Calculated properties

Crystal; Space group; Case; Method; Result
Na2CuAs; Cmcm, No. 63; ε_[001] = +1%, uniaxial; SevenNet-l3i5 (machine-learned potential); lowest q = 0 optical phonon frequency ν_opt (minus sign if imaginary) 85.36 1/cm
PbZn4Se3Te2; R3m, No. 160; keeping the CdZn4Se3Te2 lattice; PET-MAD-S 1.6 (machine-learned potential); lowest q = 0 optical phonon frequency ν_opt (minus sign if imaginary) -31.39 1/cm
Ba4PbO5; I4, No. 79; -; PBEsol; "lowest q = 0 optical phonon frequency ν_opt (minus sign if imaginary) -53.12 1/cm; mean electronic dielectric constant ε_∞ 5.014; orientationally averaged refractive index in the long-wavelength limit 2.239; linear birefringence (e-ray index minus o-ray index) -0.052"
ScIn2Te2S2; Cm; -; PET-OMAD-S (machine-learned potential); lowest q = 0 optical phonon frequency ν_opt (minus sign if imaginary) 31.02 1/cm
Au2N2C2SO; Pm; +3% biaxial strain in the (001) plane; PET-OMat-S+D3(BJ) (machine-learned potential); lowest q = 0 optical phonon frequency ν_opt (minus sign if imaginary) 65.61 1/cm
CdAg2ZrS4; I-4; -; PET-OMat-S (machine-learned potential); lowest q = 0 optical phonon frequency ν_opt (minus sign if imaginary) 26.52 1/cm
RhZn2Al6; P-62m, No. 189; -; HISS; lowest q = 0 optical phonon frequency ν_opt (minus sign if imaginary) 84.94 1/cm
Ni2Ga2Al; P-3m1; +0.5% biaxial strain in the (0001) plane; PBEsol; lowest q = 0 optical phonon frequency ν_opt (minus sign if imaginary) 146.7 1/cm
Zn6S2TeSe3; P1, No. 1; ε_[001] = +1.5%, uniaxial; PBEsol; lowest q = 0 optical phonon frequency ν_opt (minus sign if imaginary) 53.95 1/cm
WFe2Ni; P4/mmm; at 2.5 GPa; SOGGA; lowest q = 0 optical phonon frequency ν_opt (minus sign if imaginary) 165.1 1/cm
Ba2Te2SeS; P1; +1.2% biaxial strain in the (001) plane; PBEsol; lowest q = 0 optical phonon frequency ν_opt (minus sign if imaginary) 30.43 1/cm
Ca2Pd3Cu; R-3m, No. 166; -; PBEsol; "lowest q = 0 optical phonon frequency ν_opt (minus sign if imaginary) 67.81 1/cm; phonon-limited basal-plane resistivity at room temperature 12.23 μΩ cm; 300 K lattice-scattering resistivity along c 9.090 μΩ cm; electron-phonon coupling strength λ 0.162; mean free path of electrons at room temperature 15.68 nm"